DFT results

Formula  Space group  System  Theory  Average volume per atom [Å3/atom]
Sr2PtLi  R3m, #160  -  GGA-PBEsol  31.4
LiRhSe2  R-3m, #166  -  GGA-PBEsol  18.0
In2Al3N4P  I-4m2  -  GGA-PBEsol  13.7
Zr3TaC2  Pm  -  MACE-MPA-0 (machine-learned potential)  16.1
RbAgHgS2  I-4m2, #119  -  HSE  26.1
CoNi3  P-6m2  -  r²SCAN+rVV10  10.5
Mg4TiSnO8  P-1, #2  -1% biaxial strain parallel to (001)  rigid-ion Morse (force field)  12.2
B4NP2As  P3m1, #156  -  r²SCAN0  10.6
Rh3Ru5  P2/m, #10  at p = 4 GPa  MACE-MPA-0 (machine-learned potential)  13.9
ReTiSe4  Cmmm, #65  -  DFT-LDA  21.0
BaCa3O4  Cmmm, #65  -  r²SCAN  15.8
Zr2BiN  P63/mmc, #194  -  r²SCAN  18.2